Computed values

Compound & Symmetry & System & Theory & Remark & Result \\
\hline
zinc blende Si₀.₅Ge₀.₅ & - & complex of a carbon-for-silicon substitution and a fluorine interstitial defect, an ordered alloy & HSE06 & C_Si–F_i(-1) can rearrange into a lower defect; shallow levels aren't counted & most negative stable charge state -1 e \\
monoclinic Rb₂Ag₄S₃ & No. 12 & strontium-for-silver substitution, site 4i at 0.48 0 0.87, in the growth that favours it most & r2SCAN with HSE06 band edges & - & formation energy at the VBM for charge state +1 0.96 eV; formation energy at the VBM for charge state 0 1.88 eV; formation energy at the VBM for charge state -1 3.08 eV \\